NbZrCu2 in P4mm by HSE06 hybrid DFT => Debye temperature (elastic) 345.0 K
Na2PbCdCl6 in R3 by GGA-PBEsol => Debye temperature (elastic) 180.0 K
ordered Sc0.4Al0.6N in Imm2 by GGA-PBEsol => Debye temperature (elastic) 653.2 K
VW2C2 in Immm by GGA-PBEsol => Debye temperature (elastic) 533.0 K
Ba2Sr2P2O in I4/mmm by GGA-PBEsol => Debye temperature (elastic) 284.2 K
HfMo3 in P4/mmm by GGA-PBEsol => Debye temperature (elastic) 350.6 K
La2AsTe in R-3m by GGA-PBEsol => Debye temperature (elastic) 247.3 K
MoIr2Cu in P4/mmm by GGA-PBEsol => Debye temperature (elastic) 397.2 K
CaMgSe2 in R3m by GGA-PBEsol => Debye temperature (elastic) 330.0 K
BaCdCu in P-6m2 by GGA-PBEsol => Debye temperature (elastic) 139.5 K
ordered Mg0.25Cd0.25Zn0.5S in P-42m by GGA-PBEsol => Debye temperature (elastic) 302.2 K
BeCu2SiTe4 in I-4 by GGA-PBEsol => Debye temperature (elastic) 268.5 K
RbKAlF5 in Pmmm by vdW-DF3-opt2 => Debye temperature (elastic) 310.6 K
CsLiCdS2 in P3m1 by GGA-PBEsol => Debye temperature (elastic) 244.4 K
BeHgS2 in P-4m2 by GGA-PBEsol => Debye temperature (elastic) 284.1 K
ZrPtCu2 in Cmcm by GGA-PBEsol => Debye temperature (elastic) 236.3 K